{"compound": "Lu₂WO₆", "space_group": "P2/c, monoclinic", "method": "r2SCAN meta-GGA", "% change in a per 1% change in cell volume": 0.35, "percentage b-axis strain at 1% volumetric strain": 0.28, "percent expansion of the c axis for 1% volume expansion": 0.33}